Simulation summary

According to TASK, missing O atom with F added, near the boundary of amorphous La2O3 on amorphous SiO2 (in the amorphous La2O3, 1.8 Å away from interface 1) (remark: one site in one model; a metastable level in HSE06; includes a wider rearrangement of the stack; involves a charge at which the stack's own anions bond to each other; an unsure charge correction; the same calculation in HSE06 missed its lab check) has a transition level above valence band of amorphous La2O3 (+3/+2) of 1.13 eV.